Task: estimate the HSE06-D3//r2SCAN+rVV10 result for Pt(MeCp)Me3 adsorbed on bare MgO(100) (associative (non-dissociative) adsorption at 0.71 nm⁻²) (remark: not checked against measurements).
Answer: binding energy to the surface (negative if bound) -1.08 eV

Task: estimate the r2SCAN+rVV10 result for O₂/a-SiO₂ with 4.1 surface Si-CH₃ groups per nm² (associative (non-dissociative) adsorption at 0.69 nm⁻²) (remark: not checked against measurements; one small patch, and a learned potential made the glass; at best metastable, as a reacted form is lower in r2SCAN+rVV10).
Answer: binding energy to the surface (negative if bound) -0.14 eV

Task: estimate the ωB97M-V//r2SCAN+rVV10 result for HfCl₄ on GaN(0001) with 0.75 Cl per top Ga atom (associative (non-dissociative) adsorption at 0.95 nm⁻²) (remark: not checked against measurements; the slab has an unscreened polarization field; a bond of the surface opens).
Answer: binding energy to the surface (negative if bound) -0.62 eV

Q: What does RPBE//rev-vdW-DF2 give for cyclo[CH2CH2CH2CHCH] adsorbed on Ru(0001) (remark: the same calculation in rev-vdW-DF2 missed its lab check)?
A: The ΔE_ads (negative for stable adsorption) is -0.18 eV and the formation energy referenced to gas-phase CH₄ and H₂ is 5.19 eV.

Task: estimate the RPBE//rev-vdW-DF2 result for chd adsorbed on Al-terminated RuAl(100) precovered with 9.3 Al per nm² (1.07 nm² cell, chd: 1,3-cyclohexadiene) (remark: the same calculation in rev-vdW-DF2 missed its lab check on clean surfaces).
Answer: ΔE_ads (negative for stable adsorption) -0.42 eV and adsorption energy relative to that on the clean surface (positive = destabilized) 0.30 eV

Task: estimate the optB88-vdW//rev-vdW-DF2 result for fluorine adatom at the silicon-terminated (112) face of tetragonal WSi₂ (remark: the same calculation in rev-vdW-DF2 missed its lab check).
Answer: ΔE_ads (negative for stable adsorption) -5.63 eV and formation energy referenced to gas-phase HF and H₂ -1.84 eV

Q: What does r2SCAN+rVV10//rev-vdW-DF2 give for O₂ on the (111) surface of iridium precovered with 1.9 CH₂CHCH₂ species per nm² (1.03 nm² surface supercell) (remark: the same calculation in rev-vdW-DF2 missed its lab check on clean surfaces)?
A: The ΔE_ads (negative for stable adsorption) is -1.71 eV and the adsorption energy relative to that on the clean surface (positive = destabilized) is -0.17 eV.

Task: estimate the optB88-vdW//rev-vdW-DF2 result for O2 adsorbed on Rh(111) precovered with 1.9 (Cp) per nm² (1.57 nm² cell) (remark: the same calculation in rev-vdW-DF2 missed its lab check on clean surfaces).
Answer: ΔE_ads (negative for stable adsorption) -1.99 eV

Q: What does HSE06-D3//r2SCAN+rVV10 give for Zr(NMe2)4 adsorbed on fluorinated α-Al2O3(0001), with 15.3 bridging F per nm² (associative (non-dissociative) adsorption at 0.73 nm⁻²) (remark: not checked against measurements)?
A: The binding energy to the surface (negative if bound) is -0.76 eV.

Q: What does RPBE//rev-vdW-DF2 give for CH3CH(CH3)NCHCH3 adsorbed on Al-terminated θ-CuAl2(001) (remark: the same calculation in rev-vdW-DF2 missed its lab check)?
A: The ΔE_ads (negative for stable adsorption) is -0.86 eV and the formation energy relative to CH₄(g), NH₃(g) and H₂(g) is 4.38 eV.

Q: What does r2SCAN+rVV10//rev-vdW-DF2 give for Ni(CO)₄ adsorbed on the C₂H₅-precovered (2.1 nm⁻²), Al/Ni-terminated NiAl(110) surface (0.94 nm² surface supercell) (remark: the same calculation in rev-vdW-DF2 missed its lab check on clean surfaces; an adsorbed state may be short-lived)?
A: The ΔE_ads (negative for stable adsorption) is -2.23 eV.

Task: estimate the ωB97M-V//r2SCAN+rVV10 result for AlMeCl2 adsorbed on Si(100)-(2×1), with one Cl on each dimer atom (associative (non-dissociative) adsorption at 0.85 nm⁻²) (remark: not checked against measurements; counts from the monomer, though the vapour can be largely dimers; at best metastable, as a reacted form is lower in r2SCAN+rVV10).
Answer: binding energy to the surface (negative if bound) -0.46 eV

Task: estimate the ωB97M-V//r2SCAN+rVV10 result for NH₃ on chlorinated monoclinic HfO₂(1̄11) with 2.3 terminal and 6.9 bridging Cl per nm² (associative (non-dissociative) adsorption at 0.76 nm⁻²) (remark: not checked against measurements).
Answer: binding energy to the surface (negative if bound) -0.68 eV

Task: estimate the rev-vdW-DF2 result for CH3CCH adsorbed on Mo(321) (remark: this method missed its lab check).
Answer: ΔE_ads (negative for stable adsorption) -3.73 eV and formation energy referenced to gas-phase CH₄ and H₂ 1.10 eV

Task: estimate the RPA@PBEsol//r2SCAN+rVV10 result for SiH3(NMe2) adsorbed on hydroxylated anatase TiO2(001), with 4.7 terminal OH per nm² (coverage 0.78 per nm², intact) (remark: not checked against measurements; the real surface's reconstruction is left out).
Answer: binding energy to the surface (negative if bound) -0.85 eV

Task: estimate the rev-vdW-DF2 result for the Si-terminated MoSi₂(101̄1) slab (hexagonal bulk structure) with CO adsorbed (remark: this method missed its lab check).
Answer: ΔE_ads (negative for stable adsorption) -1.39 eV and formation energy relative to CH₄(g), H₂O(g) and H₂(g) 1.36 eV

Task: estimate the optB88-vdW//rev-vdW-DF2 result for CH₃NH₂ surface species on an Al₃Ta(110) slab with aluminum termination (remark: the same calculation in rev-vdW-DF2 missed its lab check).
Answer: ΔE_ads (negative for stable adsorption) -1.10 eV and formation energy relative to CH₄(g), NH₃(g) and H₂(g) -0.08 eV

Task: estimate the rev-vdW-DF2 result for atomic Cl adsorbed on θ-TaN(0001), with a full layer of NH in the places of the next N (adsorbate density 1.12 nm^-2) (remark: not checked against measurements; an idealized termination).
Answer: binding energy to the surface (negative if bound) -2.48 eV and adsorption energy relative to ½ Cl₂ -1.06 eV

Q: What does r2SCAN+rVV10//rev-vdW-DF2 give for HfBr₄ adsorbed on the Si-terminated HfSi(210) surface (b < c < a) (remark: the same calculation in rev-vdW-DF2 missed its lab check)?
A: The ΔE_ads (negative for stable adsorption) is -2.97 eV and the formation energy (reference species: Hf(s), HBr(g), H₂(g)) is -8.83 eV.

Task: estimate the optB88-vdW//rev-vdW-DF2 result for SiHI3 adsorbed on Si-terminated NiSi2(111) (remark: the same calculation in rev-vdW-DF2 missed its lab check).
Answer: ΔE_ads (negative for stable adsorption) -0.83 eV and formation energy relative to HI(g), SiH₄(g) and H₂(g) -2.89 eV

Q: What does RPA@PBEsol//r2SCAN+rVV10 give for HF on hydroxyl-covered wurtzite ZnO (101̄0) with μ1-OH, bridging OH and H₂O densities of 3.0, 3.0 and 3.0 nm⁻², respectively (associative (non-dissociative) adsorption at 0.75 nm⁻²) (remark: not checked against measurements; at best metastable, as a reacted form is lower in r2SCAN+rVV10)?
A: The binding energy to the surface (negative if bound) is -0.63 eV.

Task: estimate the r2SCAN+rVV10 result for adsorbed SiH₃Cl on bare W(110) (associative (non-dissociative) adsorption at 0.88 nm⁻²) (remark: this method missed its lab check; at best metastable, as a reacted form is lower in r2SCAN+rVV10).
Answer: binding energy to the surface (negative if bound) -3.19 eV

Task: estimate the RPA+rSE@PBEsol//r2SCAN+rVV10 result for AlMe3 adsorbed on amorphous Si3N4 with 4.3 NH2 and 4.3 NH per nm² (associative (non-dissociative) adsorption at 0.86 nm⁻²) (remark: not checked against measurements; one small patch, and a learned potential made the glass; counts from the monomer, though the vapour can be largely dimers; the surface is metastable, as it has a lower form).
Answer: binding energy to the surface (negative if bound) -1.59 eV

Q: What does HSE06-D3//r2SCAN+rVV10 give for SiBr₄ on clean Ge(100)-p(2×2) with buckled dimers (associative (non-dissociative) adsorption at 0.78 nm⁻²) (remark: the same calculation in r2SCAN+rVV10 missed its lab check; at best metastable, as a reacted form is lower in r2SCAN+rVV10)?
A: The binding energy to the surface (negative if bound) is -0.81 eV.

Task: estimate the rev-vdW-DF2 result for Me3SiNMe2/Cu(100) (clean surface) (associative (non-dissociative) adsorption at 0.99 nm⁻²) (remark: the same calculation in r2SCAN+rVV10 missed its lab check).
Answer: binding energy to the surface (negative if bound) -0.81 eV

Task: estimate the r2SCAN+rVV10 result for SiH3 adsorbed on bare TiN(100) (coverage 0.86 per nm², intact) (remark: this method missed its lab check; the program warned about an electronic state).
Answer: binding energy to the surface (negative if bound) -2.15 eV

Task: estimate the rev-vdW-DF2 result for CH₃CH₂CH₃ adsorbed on Si-terminated PtSi(011) (axes b < a < c) (remark: this method missed its lab check).
Answer: ΔE_ads (negative for stable adsorption) -0.32 eV and formation energy referenced to gas-phase CH₄ and H₂ 1.02 eV

Q: What does r2SCAN+rVV10//rev-vdW-DF2 give for Al(CH3)2Br adsorbed on Al/Sc-terminated Al3Sc(111) (remark: the same calculation in rev-vdW-DF2 missed its lab check; some starts fell apart, so it may be short-lived)?
A: The ΔE_ads (negative for stable adsorption) is -1.53 eV and the formation energy taking Al(s), HBr(g), CH₄(g) and H₂(g) as the reference states is -1.31 eV.

Q: What does ωB97M-V//r2SCAN+rVV10 give for EtOH adsorbed on 4H-SiC(0001), with one OH on each top Si atom (associative (non-dissociative) adsorption at 1.02 nm⁻²) (remark: not checked against measurements; an idealized termination)?
A: The binding energy to the surface (negative if bound) is -0.51 eV.

Task: estimate the r2SCAN+rVV10 result for EtSH adsorbed on a free sheet of graphene (associative (non-dissociative) adsorption at 0.77 nm⁻²) (remark: not checked against measurements).
Answer: binding energy to the surface (negative if bound) -0.32 eV

Q: What does vdW-DF2 give for SiH3(NMe2) adsorbed on bare NiSi(010), in the setting Pnma, whose b is the shortest axis (associative (non-dissociative) adsorption at 0.89 nm⁻²) (remark: not checked against measurements; the thin slab distorts; the surface is metastable, as it has a lower form)?
A: The binding energy to the surface (negative if bound) is -0.37 eV.

Q: What does r2SCAN+rVV10//rev-vdW-DF2 give for CO on the Co/Si-terminated (110) surface of CoSi₂ (remark: the same calculation in rev-vdW-DF2 missed its lab check)?
A: The ΔE_ads (negative for stable adsorption) is -1.85 eV and the formation energy relative to CH₄(g), H₂O(g) and H₂(g) is 1.22 eV.